Simulation summary

compound & symmetry & measured & theory & result \\
\hline
orthorhombic SnTi$_{2}$CaO$_{6}$ & Pmc2$_{1}$, orthorhombic & - & r2SCAN & ρ 4.87 g/cm3; decomposition energy (negative if stable) 72 meV/atom; cohesion energy 6.11 eV per atom \\
triclinic V$_{4}$MgCu$_{3}$O$_{14}$ & P1, triclinic & - & r²SCAN+U & ρ 3.63 g/cm3; decomposition energy (negative if stable) 3 meV/atom \\
LiMn16O32 & Pm & - & r²SCAN+U & ρ 4.27 g/cm3; decomposition energy (negative if stable) 17 meV/atom \\
ZnH3CPO4 & R-3 & - & r2SCAN & ρ 3.04 g/cm3; decomposition energy (negative if stable) 128 meV/atom; cohesion energy 4.38 eV per atom \\
orthorhombic SnGa$_{2}$MgN$_{4}$ & Pmn2$_{1}$, orthorhombic & - & rev-vdW-DF2 & ρ 5.48 g/cm3; decomposition energy (negative if stable) 19 meV/atom \\
rhombohedral BeZn$_{3}$S$_{4}$ & R3m, rhombohedral & - & r2SCAN & ρ 3.78 g/cm3; decomposition energy (negative if stable) 36 meV/atom; cohesion energy 3.50 eV per atom \\
cubic LuBa$_{2}$SbO$_{6}$ & Fm-3m, cubic & - & r2SCAN & ρ 7.53 g/cm3; decomposition energy (negative if stable) -118 meV/atom; cohesion energy 5.72 eV per atom \\
irarsite (IrAsS) & P2$_{1}$3, cubic & IrAsS (pyrite-type derivative): density 10.23 g/cm³ (298 K, X-ray density) & r2SCAN & ρ 10.13 g/cm3; decomposition energy (negative if stable) 6 meV/atom; cohesion energy 5.00 eV per atom \\
tetragonal HgAg$_{2}$GeSe$_{4}$ & I-42m, tetragonal & - & r²SCAN+rVV10 & ρ 6.38 g/cm3; decomposition energy (negative if stable) 22 meV/atom; cohesion energy 2.95 eV per atom \\
rhombohedral In$_{4}$HgP$_{4}$S & R3m, rhombohedral & - & r2SCAN & ρ 5.26 g/cm3; decomposition energy (negative if stable) 20 meV/atom; cohesion energy 3.02 eV per atom \\
monoclinic Zn$_{2}$Sr$_{3}$P$_{4}$ & C2/m, monoclinic & - & r²SCAN+rVV10 & ρ 4.22 g/cm3; decomposition energy (negative if stable) -2 meV/atom; cohesion energy 3.63 eV per atom \\
orthorhombic NiY$_{2}$Ge$_{6}$ & Amm2, orthorhombic & - & r2SCAN & ρ 6.49 g/cm3; decomposition energy (negative if stable) 24 meV/atom; cohesion energy 4.56 eV per atom; Fermi-level density of states 0.22 per eV per atom \\
orthorhombic RhMoSi & Pnma, orthorhombic & - & r2SCAN & ρ 9.01 g/cm3; decomposition energy (negative if stable) 43 meV/atom; cohesion energy 5.83 eV per atom; Fermi-level density of states 0.25 per eV per atom \\
InSn2Te3 & P-3m1 & - & r²SCAN+rVV10 & ρ 6.59 g/cm3; decomposition energy (negative if stable) 28 meV/atom; cohesion energy 3.16 eV per atom; Fermi-level density of states 0.336 per eV per atom \\
rhombohedral Er$_{2}$SI$_{2}$ & R-3m, rhombohedral & - & rev-vdW-DF2 & ρ 7.22 g/cm3; decomposition energy (negative if stable) -66 meV/atom; Fermi-level density of states 0.26 per eV per atom \\
trigonal HfFeCl$_{6}$ & P-31c, trigonal & - & r²SCAN+U+rVV10 & ρ 3.74 g/cm3; decomposition energy (negative if stable) -13 meV/atom \\